DFT results

1. LiAgSiS3 (C2221, #20): DD-r²SCANH with spin-orbit coupling difference between the lowest direct and fundamental band gaps (E_dir − Eg) in DD-r2SCANH 0.00 eV
2. Rb2MgCdF6 (P4/mmm, #123): DD-r²SCANH with spin-orbit coupling difference between the lowest direct and fundamental band gaps (E_dir − Eg) in DD-r2SCANH 0.65 eV
3. Be2BPN4 (I-42m, #121): DD-r²SCANH difference between the lowest direct and fundamental band gaps (E_dir − Eg) in DD-r2SCANH 0.00 eV
4. LiSrAlN2 (P21/c, #14): DD-r²SCANH with spin-orbit coupling difference between the lowest direct and fundamental band gaps (E_dir − Eg) in DD-r2SCANH 0.07 eV
5. ZnAl2SiP4 (I-42m, #121): DD-r²SCANH with spin-orbit coupling difference between the lowest direct and fundamental band gaps (E_dir − Eg) in DD-r2SCANH 0.00 eV
6. CaY2ZrS6 (C2/m, #12): DD-r²SCANH with spin-orbit coupling difference between the lowest direct and fundamental band gaps (E_dir − Eg) in DD-r2SCANH 0.35 eV
7. Ba2BiV2O7(PO4) (P21/c, #14): DD-r²SCANH with spin-orbit coupling difference between the lowest direct and fundamental band gaps (E_dir − Eg) in DD-r2SCANH 0.01 eV
8. Ca3NF3 (Pm-3m): DD-r²SCANH difference between the lowest direct and fundamental band gaps (E_dir − Eg) in DD-r2SCANH 0.00 eV
9. Bi2ZrO4Se (P4/mmm, #123): DD-r²SCANH with spin-orbit coupling difference between the lowest direct and fundamental band gaps (E_dir − Eg) in DD-r2SCANH 0.58 eV
10. CuAlBPN4 (I-4): DD-r²SCANH with spin-orbit coupling difference between the lowest direct and fundamental band gaps (E_dir − Eg) in DD-r2SCANH 0.63 eV
11. RhAsSe (P213, #198): DD-r²SCANH with spin-orbit coupling difference between the lowest direct and fundamental band gaps (E_dir − Eg) in DD-r2SCANH 0.46 eV
12. olivine-type NaLuSiO4: DD-r²SCANH with spin-orbit coupling difference between the lowest direct and fundamental band gaps (E_dir − Eg) in DD-r2SCANH 0.06 eV
13. CdSiN2 (Pna21, #33): DD-r²SCANH with spin-orbit coupling difference between the lowest direct and fundamental band gaps (E_dir − Eg) in DD-r2SCANH 0.54 eV
14. zinc diphosphate (C2/c, #15): DD-r²SCANH with spin-orbit coupling difference between the lowest direct and fundamental band gaps (E_dir − Eg) in DD-r2SCANH 0.00 eV
15. Bi2Hg3OF10 (P1, #1): DD-r²SCANH with spin-orbit coupling difference between the lowest direct and fundamental band gaps (E_dir − Eg) in DD-r2SCANH 0.00 eV
16. ScSbS3 (R-3): DD-r²SCANH with spin-orbit coupling difference between the lowest direct and fundamental band gaps (E_dir − Eg) in DD-r2SCANH 0.35 eV
17. scheelite-type calcium molybdate: DD-r²SCANH with spin-orbit coupling difference between the lowest direct and fundamental band gaps (E_dir − Eg) in DD-r2SCANH 0.00 eV
18. ilmenite-type magnesium metagermanate: DD-r²SCANH with spin-orbit coupling difference between the lowest direct and fundamental band gaps (E_dir − Eg) in DD-r2SCANH 0.13 eV
19. ErTa7O19 (P-6c2): DD-r²SCANH (remark: 4f levels left out) difference between the lowest direct and fundamental band gaps (E_dir − Eg) in DD-r2SCANH 0.02 eV
20. CuAlSi2P4 (I-4, #82): DD-r²SCANH with spin-orbit coupling difference between the lowest direct and fundamental band gaps (E_dir − Eg) in DD-r2SCANH 0.00 eV
21. lanthanum oxysulfate (C2/c, #15): DD-r²SCANH with spin-orbit coupling difference between the lowest direct and fundamental band gaps (E_dir − Eg) in DD-r2SCANH 0.18 eV
22. BaPa2O6 (P-31m): DD-r²SCANH with spin-orbit coupling difference between the lowest direct and fundamental band gaps (E_dir − Eg) in DD-r2SCANH 0.22 eV
23. Li2S2O7 (Pnma, #62): DD-r²SCANH difference between the lowest direct and fundamental band gaps (E_dir − Eg) in DD-r2SCANH 0.00 eV
24. PbGaF7 (P21/c, #14): DD-r²SCANH with spin-orbit coupling difference between the lowest direct and fundamental band gaps (E_dir − Eg) in DD-r2SCANH 0.10 eV
25. Ag2CuTaTe4 (P-42m, #111): DD-r²SCANH with spin-orbit coupling difference between the lowest direct and fundamental band gaps (E_dir − Eg) in DD-r2SCANH 0.51 eV
26. MgZr2O5 (Cmcm): DD-r²SCANH with spin-orbit coupling difference between the lowest direct and fundamental band gaps (E_dir − Eg) in DD-r2SCANH 0.13 eV
27. Li4Cu(C6H4O3N)4(OH)·3H2O (P1): DD-r²SCANH with spin-orbit coupling difference between the lowest direct and fundamental band gaps (E_dir − Eg) in DD-r2SCANH 0.00 eV
28. As2O5 (C2/c): DD-r²SCANH with spin-orbit coupling difference between the lowest direct and fundamental band gaps (E_dir − Eg) in DD-r2SCANH 0.02 eV
29. Ge3MoTe3O2F16 (C2, #5): DD-r²SCANH with spin-orbit coupling difference between the lowest direct and fundamental band gaps (E_dir − Eg) in DD-r2SCANH 0.02 eV
30. CuAl3PN5 (P21): DD-r²SCANH with spin-orbit coupling difference between the lowest direct and fundamental band gaps (E_dir − Eg) in DD-r2SCANH 0.22 eV
31. MgAl3C2N (P63/mmc, #194): DD-r²SCANH difference between the lowest direct and fundamental band gaps (E_dir − Eg) in DD-r2SCANH 0.29 eV
32. LaCdPSe (P3m1): DD-r²SCANH with spin-orbit coupling difference between the lowest direct and fundamental band gaps (E_dir − Eg) in DD-r2SCANH 0.47 eV